Simulation summary

optB88-vdW//rev-vdW-DF2 run on surface step TiCl_ads → Ti_ads + Cl_ads on Al3Ti(110) (Al-terminated) with 5.7 Al(CH3) per nm² preadsorbed, 1.4 nm² cell (remark: the same calculation in rev-vdW-DF2 missed its lab check on clean surfaces' barriers; the layer rearranges into a lower form than its reference; an adsorbed state may be short-lived; the layer has a lower arrangement that the search missed; the search may have missed a lower arrangement of the layer; no saddle, and the path may rise further) finished: energy of the proposed path's top above the separately adsorbed products = 0.60 eV
RPBE//rev-vdW-DF2 run on SiH3CH3* → CH3* + SiH3* on the (100) face of CoSi, Co/Si-terminated, with 2.6 acac nm⁻² preadsorbed, 1.56 nm² cell, acac: acetylacetonate (remark: no saddle, and the path may rise further) finished: energy of the proposed path's top above the separately adsorbed products = 0.22 eV, energy of the proposed path's top relative to the gas-phase reactant = 1.64 eV
rev-vdW-DF2 run on AlH(CH3)2* → AlH(CH3)* + CH3* over RhAl(110) terminated by Al and Rh, Cl precoverage 5.9 nm⁻², 1.01 nm² cell (remark: this method missed its lab check on clean surfaces' barriers; the layer rearranges into a higher form than its reference, and a lower one may exist; no saddle, and the path may rise further) finished: energy of the proposed path's top above the separately adsorbed products = 0.45 eV, energy of the proposed path's top relative to the gas-phase reactant = -1.85 eV